Zn3Au9Sr in C2/m was studied in r²SCAN, where its mean atomic volume equals 18.2 Å^3/atom.

Within r2SCAN+U, NpCe2O6 in P-3m1 is found to have a mean atomic volume of 13.4 Å^3/atom.

Zn3Ta2Hf4C3 in C2/c was studied in r²SCAN, where its mean atomic volume equals 15.5 Å^3/atom.

Ni7Mo9P6 in P-1 was studied in r²SCAN, where its mean atomic volume equals 12.6 Å^3/atom.

PdNb4Ta3 in Pmmm was studied in r²SCAN, where its mean atomic volume equals 17.6 Å^3/atom.

Within r2SCAN+rVV10, thallium cyanamide (Tl2CN2) in P-1 is found to have a mean atomic volume of 19.6 Å^3/atom.

KCuThSe2S in Cmcm was studied in r2SCAN+rVV10, where its mean atomic volume equals 25.9 Å^3/atom.

ScPdLa2O6 in C2/m was studied in r²SCAN, where its mean atomic volume equals 13.3 Å^3/atom.

VWP2 in Pmc21 was studied in r²SCAN, where its mean atomic volume equals 14.0 Å^3/atom.

Within r2SCAN+rVV10, Ta4CTe8 in Pbam is found to have a mean atomic volume of 25.9 Å^3/atom.

Within r2SCAN+rVV10, BeNaKI4 in P21/m is found to have a mean atomic volume of 35.5 Å^3/atom.

Within r²SCAN, YMgB5O10 in P21/c is found to have a mean atomic volume of 8.9 Å^3/atom.

GaZn3Ca2 in Fmmm was studied in r²SCAN, where its mean atomic volume equals 21.4 Å^3/atom.

Within r²SCAN, Ga4Rh4Sr3 in I-43m is found to have a mean atomic volume of 21.1 Å^3/atom.

Within r²SCAN, CaIr2Sn2 in P4/nmm is found to have a mean atomic volume of 21.4 Å^3/atom.

Al2Ag3Ba in Cmcm was studied in r²SCAN, where its mean atomic volume equals 22.4 Å^3/atom.

Rh7Sr3Si2 in R-3m was studied in r²SCAN, where its mean atomic volume equals 18.0 Å^3/atom.

Within r²SCAN, AuCu3Ba2As4 in P-4m2 is found to have a mean atomic volume of 20.7 Å^3/atom.

Be2Ag2F7 in C2/m was studied in r²SCAN, where its mean atomic volume equals 12.8 Å^3/atom.

Pt3YGe in P4mm was studied in r²SCAN, where its mean atomic volume equals 18.6 Å^3/atom.

IrZrSi2 in Cmcm was studied in r²SCAN, where its mean atomic volume equals 16.2 Å^3/atom.

Within r²SCAN, Pt2LaSrAs2 in P-3m1 is found to have a mean atomic volume of 23.1 Å^3/atom.

Zr3BP in Cmcm was studied in r²SCAN, where its mean atomic volume equals 17.5 Å^3/atom.

Within r2SCAN+rVV10, KNbO(SeO3)2 in Cmc21 is found to have a mean atomic volume of 14.7 Å^3/atom.

AgNa5I6 in C2/m was studied in r2SCAN+rVV10, where its mean atomic volume equals 31.8 Å^3/atom.

LaRuRhB2 in F222 was studied in r²SCAN, where its mean atomic volume equals 15.1 Å^3/atom.

Within r2SCAN+rVV10, TaMnCu6Te8 in P-4m2 is found to have a mean atomic volume of 25.3 Å^3/atom.

Within r2SCAN+U, Cu3O2F2 in P21/c is found to have a mean atomic volume of 11.4 Å^3/atom.

InMnMgS4 in Imma was studied in r²SCAN, where its mean atomic volume equals 21.0 Å^3/atom.

Within r²SCAN, Dy3Se4 in I-43d is found to have a mean atomic volume of 23.1 Å^3/atom.

Within r2SCAN+rVV10, NiNbS2 in P21/c is found to have a mean atomic volume of 17.4 Å^3/atom.

Within r²SCAN, Zn2Mg2Sc3 in C2/m is found to have a mean atomic volume of 20.4 Å^3/atom.